Calculated properties

r2SCAN+U and HSE06 predicts that CuAl2CrTi2S8 (Cm) has an electronic permittivity of 7.46, an ionic permittivity of 4.79, a refractive index of 2.73, a birefringence of 0.096, a reflectance below the gap of 0.215 and an electronic polarisability of 41.7 Å³ per formula unit.

r2SCAN+U predicts that SrV2O5 (Pmmn, orthorhombic) (at 600 kelvin) has a lattice thermal conductivity within one 100 nm grain (a) of 4.1 W/(m K), a lattice thermal conductivity within one 100 nm grain (b) of 3.1 W/(m K) and a lattice thermal conductivity within one 100 nm grain (c) of 2.0 W/(m K).